[r²SCAN with HSE06 band edges] film of Mg on InAs(110) (remark: this method failed a lab check: a barrier's change between two contacts on one III–V crystal; this method failed a lab check: a barrier's change between two nitrides or other such compounds on Si or Ge): n-type barrier height = -0.692 eV, p-type barrier height = 0.941 eV
[r²SCAN+rVV10 with HSE06 band edges] P63mc MoN(10-10) on I-4 ZnGa2Te4(100) (remark: this method failed a lab check: a barrier's change between two metals on one substrate): n-type barrier height = 1.27 eV, p-type barrier height = 0.272 eV
[r²SCAN+rVV10 with HSE06 band edges] La2BiO2(103) (I4/mmm) on In6S7(001) (P21/m) (remark: this method failed a lab check: a barrier's change between two metals on one substrate): n-type barrier height = 0.00908 eV, p-type barrier height = 0.696 eV
[r²SCAN+rVV10 with HSE06 band edges] Zn(0001) on NaF(001) (rock salt structure): n-type barrier height = 3.65 eV
[r²SCAN+rVV10 with HSE06 band edges] Fddd TiSi2(010) on P-3m1 La2O2Se(0001), fit 3 (remark: this method failed a lab check: a barrier's change between two metals on one substrate): n-type barrier height = 0.929 eV, p-type barrier height = 2.33 eV
[r²SCAN+rVV10 with HSE06 band edges] I4/mmm In(110) on I-42d ZnGeP2(100) (remark: this method failed a lab check: a barrier's change between two metals on one substrate): n-type barrier height = 1.28 eV, p-type barrier height = 0.589 eV
[r²SCAN+rVV10 with HSE06 band edges] K-ended KMgF3(001)/Pt(111) interface: n-type barrier height = 6.40 eV
[r²SCAN+rVV10 with HSE06 band edges] Yb3Si5(10-10) (P-62m) on FeSi(100) (P213) (remark: this method failed a lab check: a barrier's change between two metals on one substrate): n-type barrier height = 0.788 eV, p-type barrier height = 0.667 eV